Calculated properties

Compound; Space group; Method; V 3d projected DOS at the Fermi level (states/eV per V atom); Ga 4s projected DOS at the Fermi level (states/eV per Ga atom); Ga 4p projected DOS at the Fermi level (states/eV per Ga atom); Al 3p projected DOS at the Fermi level (states/eV per Al atom)
Al₆Ga₁₂V; R3̄; r²SCAN; 0.97; 0.083; 0.26; 0.19